## hydroxylated α-Al2O3(0001) slab bearing 15.3 bridging OH per square nanometer of surface, band of the O-H stretch of hydrogen-bonded OH bonded to two Al (7 modes per cell), cell area 1.4 nm²
DFT (PBEsol) results
mean internuclear distance r of the bonds taking part in the stretch: 0.989 Å

## rupture of the Si–O linkage of Si(OH)2F-OSiH3 (a molecular model of SiO2) on attack by HF together with H3PO4 in water, associative mechanism, 3 additional explicit waters, preformed etchant complex at 1 mol/L
r2SCAN-D4/SMD//B3LYP-D4 results
remark: this method missed its lab check; the change with temperature is unreliable
log10 of the Eyring rate constant per bond (s⁻¹) at 80 °C and 1 M preassociated etchant: 5.8
log10 of the Eyring rate constant per bond (s⁻¹) at 160 °C and 1 M preassociated etchant: 5.1

## bond scission in Mo(OH)Cl2* to give MoCl2* and OH* on a β-Mo2N(001) slab terminated by Mo and N atoms
harmonic transition-state theory on rev-vdW-DF2 results
remark: this method missed its lab check on barriers
base-10 logarithm of the forward reaction rate constant in s⁻¹ at 200 °C: 6.7
base-10 logarithm of the forward reaction rate constant in s⁻¹ at 300 °C: 7.8
base-10 logarithm of the forward reaction rate constant in s⁻¹ at 400 °C: 8.6
log10 of the reverse reaction rate per site in s⁻¹ at unit coverages and 300 °C: 9.6

## gas-phase dissociation MgCl(OEt)⁻ → MgCl + OEt⁻
ωB97M-V//ωB97X-D3(BJ) results
remark: not checked against measurements
D(0 K): 3.07 eV

## 4H-carborundum, W(Si) center, at the k site of Si, total magnetic moment 0 μ_B for q = +2 and 1 μ_B for q = +1
HISS results
remark: this method missed its lab check
(2+/+) thermodynamic transition level above the valence band edge: 1.16 eV
(2+/+) thermodynamic transition level below the conduction band edge: 2.52 eV

## Si(001)-2×1, otherwise covered with H, at +3.0% in-plane strain, reaction Cl* + H* → HCl(g) (recombinative desorption) at the two atoms of one dimer (Si-Cl and Si-H), 2.51 nm² surface cell
r2SCAN+rVV10 results
ZPE correction to the reaction energy, with separated products as the final state: -0.07 eV

## MgO/CaO superlattice (rock salt, (110) orientation), 3 and 1 cation planes in turn, stress-free, space group Pmmm, pseudocubic axes a ≤ b, single domain at 0 K and fixed strain
DFT (PBEsol) results
remark: not checked against measurements; r2SCAN+rVV10 misses the rise in permittivity seen in real (Be,Mg)O films
smallest eigenvalue of the static dielectric tensor: 13.3
intermediate principal component of the diagonalized static dielectric tensor: 16.9
highest principal value of the static permittivity tensor: 18.6

## aqueous-phase silicon–nitrogen bond hydrolysis assisted by HF in silicon nitride modeled as the SiF3-N(SiH3)2 cluster, 1 M etchant, 3 more waters treated explicitly, associative channel
ωB97M-V/SMD//B3LYP-D4 results
remark: this method missed its lab check
Eel(TS4, H transfer) − Eel(separated reactants): -97.5 kJ/mol
ΔE(INT4, adduct) vs. separated reactants: -102.1 kJ/mol
electronic energy of the fifth transition state relative to the separated reactants (Si-F breaks and 2 H transfers): -35.7 kJ/mol
electronic energy of the fifth intermediate (adduct) relative to the separated reactants: -51.7 kJ/mol
electronic energy of the sixth transition state relative to the separated reactants (Si-N breaks): -44.1 kJ/mol
electronic energy change from the isolated reactants to the product complex: -77.3 kJ/mol